Calculated properties

Crystal, Symmetry, Case, Functional, Result
Mg7Se5Te2, "R3m, rhombohedral", "ε_[11-20] = +1%, uniaxial", r²SCAN, mh* (harmonic average over directions) 0.564 m_0; E_strained − E_unstrained 0.398 meV/atom; stress along the uniaxial loading direction (positive for tension) 0.458 GPa
HfSn2SiO8, "Pmmn, orthorhombic", -, PBEsol, mh* (harmonic average over directions) 1.672 m_0